DFT results

clinopyroxene cobalt metagermanate / PBEsol+DMFT / calculated Eg: 2.46 eV
Ba1 Co2 F6 (space group P3̄1m) / DFT-HSE06 / calculated Eg: 5.07 eV
Ag2 Sn1, (100)-oriented slab, thickness t ≈ 7 Å / DFT-HSE06 / calculated Eg: 0.00 eV
Nb4SiBi2, (100) film, about 10 Å thick (on the ordered crystal's own axes), with Ta for the outermost Nb / DFT-HSE06 / calculated Eg: 0.00 eV
Cu2 Pd5 Ti1 (100) surface (space group I4/mmm), 9.8 Å slab / DFT-HSE06 / calculated Eg: 0.00 eV
Mg1 Rh1 Ru1 Si1 (110) surface (space group F4̄3m), 12.6 Å slab / DFT (LDA) / calculated Eg: 0.00 eV
Au3 Cu2 (110) surface (space group I4/mmm), 4.0 Å slab / DFT-PBEsol / calculated Eg: 0.00 eV
Au4 Fe1 (space group I4/mmm) / DFT-HSE06 / calculated Eg: 0.00 eV
Rh1 Sr2 (space group Fm3̄m) / HISS / calculated Eg: 0.00 eV
La1 Mg2 Y2 (space group Cmcm) / HSE12s / calculated Eg: 0.00 eV
lanthanum yttrium sulfide (110) surface (space group P2₁/m), 10.6 Å slab / DFT-HSE06 / calculated Eg: 2.40 eV
Ag1 F1 Pb1 Se1 (100) surface (space group P4/nmm), 8.2 Å slab / DFT-PBEsol / calculated Eg: 1.18 eV
Ge1 Pd1 Si2 Sr1 (space group C2) / DFT-PBEsol / calculated Eg: 0.00 eV
Co1 Nb3 Rh1 V3 (space group R3) / DFT-HSE06 / calculated Eg: 0.00 eV
Cu1 Ni1 V2 (110) surface (space group P4/mmm), 3.5 Å slab / r²SCAN+rVV10 / calculated Eg: 0.00 eV
Mn1 O4 Ti1 (001) surface (space group P2/c), 9.7 Å slab / DFT-HSE06 (remark: not the ground state) / calculated Eg: 2.45 eV
Co2 Mo1 Ni1 (100) surface (space group I4̄m2), 7.1 Å slab / DFT-PBEsol / calculated Eg: 0.00 eV
Hg1 Te3 Zn2 (space group Imm2) / HISS+SOC / calculated Eg: 1.32 eV
STO (112̄0) surface (space group R3̄), 8.0 Å slab / DFT-HSE06 / calculated Eg: 5.22 eV; vs expt.: bulk SrTiO3 (cubic perovskite, Pm-3m): band gap 3.2 eV
Al2 As5 Ga2 In3 P2 (space group Cm) / DD-RSH-CAM / calculated Eg: 1.47 eV
Cu5 Ge1 Pt4 (001) surface (space group P1̄), 11.5 Å slab / N12 / calculated Eg: 0.00 eV
Sn2 Sr1 Zn2 (100) surface (space group P2₁/m), 4.7 Å slab / rev-vdW-DF2 / calculated Eg: 0.00 eV
Rh1 Sn1 Te1 (110) surface (space group P2₁/c), 8.8 Å slab / HISS+SOC (remark: doubtful) / calculated Eg: 0.38 eV
BaCu2Al (space group P63/mmc), (10-10) surface, 3.7 Å film / r²SCAN+SOC / calculated Eg: 0.00 eV